[rev-vdW-DF2] TiBr4 adsorbate on a clean RuAl(110) substrate, non-dissociative adsorption, θ = 1.00 nm⁻² (remark: partly dissociated, with a bond stretched by over 18%; at best metastable, as a reacted form is lower in r2SCAN+rVV10): minimum Ti-Ru distance between adsorbate Ti and surface Ru = 2.13 Å
[vdW-DF2] TiI4 adsorbed on bare Ru(0001), coverage 0.99 per nm², intact (remark: partly dissociated, with a bond stretched by over 18%; at best metastable, as a reacted form is lower in r2SCAN+rVV10): minimum Ti-Ru distance between adsorbate Ti and surface Ru = 2.20 Å